First-principles data

[r2SCAN+U] LiGdMo2O8 [P2/c] (remark: the magnetic order is undecided): magnetic moment per atom = 0.0 μ_B/atom
[optB86b-vdW] Ho3SnTe2 [C2/m]: formation energy from the elements = -1.2 eV/atom